Calculated properties

[PET-MAD-S 1.6 (machine-learned potential)] beta-SrCN2, +1.8% [11-20]/[0001] shear strain: strain energy = 0.089 meV/atom, shearing stress (τ) = 0.081 GPa
[OFR2] ilmenite-type MgGeO3 (R-3, no. 148), -1.5% equibiaxial strain in (10-10): strain energy = 5.067 meV/atom, half-trace of the in-plane stress tensor (compression negative) = -5.358 GPa
[GGA-PBEsol] Fr2AsCl5 (I4mm), +1.5% biaxial strain in the (001) plane: strain energy = 0.703 meV/atom, half-trace of the in-plane stress tensor (compression negative) = 0.197 GPa
[r2SCAN+D3(BJ)] ordered YInSe2.5S0.5 (Cm, no. 8), uniaxial strain ∥ [001]: -4.5%: strain energy = 10.11 meV/atom, uniaxial normal stress (compression negative) = -2.343 GPa
[SevenNet-0 (machine-learned potential)] ordered PbSe0.8Te0.2 (R-3m, no. 166), +2% equibiaxial strain in (0001): strain energy = 3.587 meV/atom, half-trace of the in-plane stress tensor (compression negative) = 0.989 GPa
[r2SCAN+rVV10] ordered Sr0.75Ca0.25Br2 (I4/mmm, no. 139), uniaxial strain ∥ [001]: +1.5%: strain energy = 1.446 meV/atom, uniaxial normal stress (compression negative) = 0.946 GPa
[MACE-MPA-0+D3(BJ) (machine-learned potential)] CsCuSe (cesium copper selenide) (Cmcm, no. 63), uniaxial strain ∥ [100]: +2.4%: strain energy = 0.934 meV/atom, uniaxial normal stress (compression negative) = 0.351 GPa
[GGA-PBEsol] ordered Cs0.5Rb0.5LiZnO2 (C222, no. 21), uniaxial strain ∥ [001]: +1%: strain energy = 0.499 meV/atom, uniaxial normal stress (compression negative) = 1.112 GPa
[MACE-MPA-0+D3(BJ) (machine-learned potential)] LiSr2AgO4 (lithium strontium silver oxide) (P4/mmm, no. 123), uniaxial strain ∥ [001]: -3%: strain energy = 6.106 meV/atom, uniaxial normal stress (compression negative) = -4.649 GPa
[GGA-PBEsol] CsHF (C2/m, no. 12), uniaxial strain ∥ [100]: +0.75%: strain energy = 0.154 meV/atom, uniaxial normal stress (compression negative) = 0.269 GPa
[MACE-MPA-0 (machine-learned potential)] intermetallic Pd2AuIn4 (C2/m, no. 12), +1.5% [010]/[001] shear strain: strain energy = 0.367 meV/atom, shearing stress (τ) = 0.348 GPa
[SOGGA] InGa2BSb3P (Cm, no. 8), +2% equibiaxial strain in (010) (remark: doubtful): strain energy = 6.953 meV/atom